cubic ordered Mg0.25Cd0.75 (111) (Pm-3m), thickness t = 10.3 Å
functional: PBE
surface energy per unit area: 0.40 J m-2

CoPtNi (P3m1), (11-20) surface, 6.6 Å film
functional: EAM (force field)
surface energy per unit area: 2.47 J m-2

α-strontium disilicide, Ge(Si), 1 out of 16
functional: PBEsol
a: 6.502 angstrom
⟨dNN⟩ (dopant site, 3-fold coordination): 2.444 angstrom
volume change per atom: 0.608 %

Nb2AsP (P1), Ti substituting for Nb (site 2 of 4), 1 in 12
functional: PET-OMAD-S (machine-learned potential)
substitutional energy: -0.30 eV

delafossite copper indium oxide (10-10), thickness t = 3.8 Å
functional: PBEsol
surface energy per unit area: 1.16 J m-2

Pt3Pd2 (C2/m)
functional: PET-OMAD-S (machine-learned potential)
remark: without LO-TO splitting
top zone-centre optical mode: 205 cm-1

half-Heusler YAuSn, neutral Sn(Au), 24-atom supercell, referenced to the pure elements
functional: PBEsol
formation enthalpy: 2.95 eV

hexagonal YSc3B8 (P6/mmm)
functional: AM05
electronic DOS in a window of about ±0.4 eV centered on the Fermi energy: 0.310 states/eV per atom